1. Nb3Mn5Co3Al [P3m1]: r2SCAN (remark: metallic, and in good metals electrons carry most of the heat) bulk/shear modulus ratio 1.55, P-wave velocity VP 5.79 km s⁻¹, shear-wave speed cs 3.41 km s⁻¹, mean sound speed 3.78 km s⁻¹, Debye temperature 475 K, κ_min 1.3 W/m·K
2. trigonal CaZn(SO4)2 [P-3]: HSE06 theoretical bandgap 7.3 eV
3. Sr4SbNTe [Cmcm]: r²SCAN+rVV10 bulk/shear modulus ratio 1.54, P-wave velocity VP 4.16 km s⁻¹, shear-wave speed cs 2.45 km s⁻¹, mean sound speed 2.71 km s⁻¹, Debye temperature 257 K, κ_min 0.51 W/m·K
4. cubic TiFe4Pd [F-43m]: r2SCAN NN Fe–Fe separation 2.40 Å, distance between the nearest iron and palladium atoms 2.82 Å, distance between the nearest titanium and iron atoms 2.82 Å
5. orthorhombic CeOs2B2 [Fddd]: r2SCAN distance between the nearest osmium and boron atoms 2.08 Å, distance between the nearest cerium and boron atoms 2.84 Å
6. triclinic C15H13ClN2OS [P-1]: r²SCAN+rVV10 theoretical bandgap 2.8 eV
7. triclinic C8H20Cl2CoN4O4 [P-1]: r²SCAN+rVV10 absolute value of the nuclear quadrupole coupling constant of chlorine 9.72 MHz, highest-frequency Cl NQR line 4.97 MHz
8. SmAg2In [Fm-3m]: r2SCAN volume-specific absorption cross-section σ_abs/V of a small sphere in H₂O (400–700 nm) 18 μm²/μm³, volume-specific absorption cross-section σ_abs/V of a small sphere in H₂O (700–1350 nm) 6.5 μm²/μm³
9. monoclinic GaTiF5 [C2/c]: HSE06 theoretical smallest direct band-gap energy Eg,dir 2.71 eV, theoretical SOC-corrected band gap 2.71 eV
10. monoclinic LiUI4Br2 [C2/m]: r²SCAN+rVV10 E_above_hull 12 meV per atom, cohesive energy of the solid 3.23 eV per atom, ρ 5.04 g/cm^3, spin-orbit-corrected formation energy per atom -1.198 eV per atom
11. tetragonal Mn4Ge7 [P-4c2]: r2SCAN spin polarization of the density of states at the Fermi level 0.0 %
12. monoclinic Ca4Cu2Au5 [P2/m]: r2SCAN reflectivity at 450 nm 50 %, reflectivity at 550 nm 53 %, reflectivity at 633 nm 54 %, reflectivity at 650 nm 54 %
13. tetragonal SrMgAgGe2 [I-4m2]: r2SCAN reflectivity at 450 nm 46 %, reflectivity at 550 nm 45 %, reflectivity at 633 nm 41 %, reflectivity at 650 nm 41 %
14. trigonal Ba3Y2ReO9 [P-3m1]: r2SCAN magnetic moment 0.1 Bohr magnetons per atom
15. orthorhombic VCoRhIr [Pmmm]: r2SCAN theoretical bandgap 0.0 eV
16. monoclinic LiReBr6 [C2/m]: r²SCAN+rVV10 plasma frequency 1.18 eV, r.m.s. Fermi speed 1.82 ×10⁵ m/s, resistivity–mean free path product (ρλ) 71.7 ×10⁻¹⁶ Ω m², smallest principal plasma frequency 0.58 eV, plasma frequency along the direction where it is highest 1.71 eV, ρ × λ (best axis) 36.5 ×10⁻¹⁶ Ω m²
17. tetragonal NbCuGe [P4/nmm]: r2SCAN distance between the nearest copper and germanium atoms 2.44 Å, distance between the nearest niobium and germanium atoms 2.65 Å
18. Ti(TeO3)2 [P21/c]: r2SCAN average volume of titanium atoms by Bader partitioning 6.8 Å³, average volume of tellurium atoms by Bader partitioning 19.4 Å³, average volume of oxygen atoms by Bader partitioning 15.4 Å³
19. monoclinic K2NpI4Cl2 [C2/m]: r²SCAN+rVV10 volume per atom 38 A^3/atom
20. orthorhombic La3Ga2Sn2 [Immm]: r2SCAN plasma frequency 2.08 eV, r.m.s. Fermi speed 3.06 ×10⁵ m/s, resistivity–mean free path product (ρλ) 39.5 ×10⁻¹⁶ Ω m², smallest principal plasma frequency 1.05 eV, plasma frequency along the direction where it is highest 3.14 eV, ρ × λ (best axis) 18.7 ×10⁻¹⁶ Ω m²
21. tetragonal Sc2VInN [P4/mmm]: r2SCAN occupation n_3d per Sc atom 1.8, occupied Sc 3d band center relative to the Fermi level -2.32 eV, occupation n_3d per V atom 3.7, occupied V 3d band center relative to the Fermi level -1.52 eV, occupation n_5s per In atom 1.2, occupied In 5s band center relative to the Fermi level -6.30 eV
22. rhombohedral Ba2SbI [R-3m]: HSE06 theoretical smallest direct band-gap energy Eg,dir 1.60 eV, theoretical SOC-corrected band gap 1.34 eV, theoretical smallest same-k valence-to-conduction gap with SOC 1.49 eV
23. Pt7ZnBi2P2 [I4/mmm]: r2SCAN plasma frequency 4.32 eV, r.m.s. Fermi speed 4.96 ×10⁵ m/s, resistivity–mean free path product (ρλ) 15.2 ×10⁻¹⁶ Ω m², smallest principal plasma frequency 3.16 eV, plasma frequency along the direction where it is highest 4.79 eV, ρ × λ (best axis) 12.7 ×10⁻¹⁶ Ω m²
24. triclinic KCu2MnCl8 [P-1]: r²SCAN+U+rVV10 shifted to the HSE06 gap RI (long-wavelength limit) 2.00, electronic contribution to the dielectric constant 4.00, optical constant n at 589 nm 2.15, double refraction at long wavelengths 0.263, 589 nm birefringence 0.577, direct-transition absorption onset at α = 1 × 10⁴ cm⁻¹ 1.74 eV